First-principles data

PBEsol ΔSCF on r2SCAN+rVV10 geometries run on adsorbate-free Mo (110) facet, surface Mo atom (bonded to 10 Mo, and to Hf of the adsorbate; 0.1 Å below the adsorbate-free surface's top heavy atom) beside intact adsorbed Hf(OiPr)4, at a coverage of 0.65/nm² (remark: its lab check passed, but had no case like this) finished: core-level Mo 3d5/2 binding energy (from the Fermi level, calibrated to one measured line) = 227.43 eV, core-level Mo 3d5/2 binding-energy shift (relative to the substrate's own line) = -0.47 eV